With GGA-PBEsol, we obtain for RhNi$_2$Cu$_2$Al$_5$ intermetallic (space group P4mm, no. 99) a volume of 12.5 Å³/atom.

With GGA-PBEsol, we obtain for the zirconium silicide Zr$_5$Si$_4$ (space group R$\bar{3}$m, no. 166) a volume of 19.6 Å³/atom.

With r²SCAN, we obtain for Sn$_4$GeSi$_3$ (space group P3m1, no. 156) a volume of 27.4 Å³/atom.

With r²SCAN, we obtain for the manganese bismuth sulfide MnBi$_2$S$_4$ (space group C2/m, no. 12) (spins alternating (001) planes) a volume of 24.0 Å³/atom.